Compound & System & Theory & Remark & Site spin magnetisation (Voronoi-cell integration) [electrons] \\
\hline
diamond cubic Si & $\mathrm{As_{Si}}$-$\mathrm{N_{i}}$ associate, charge +1, spin 1/2, about C1 symmetry, nucleus: Si with 4 Si at 2.37 to 2.46 Å, 3.3 Å from the atom with the most spin & r²SCAN on HSE06 geometries & this charge is never the stable one & 0.054 \\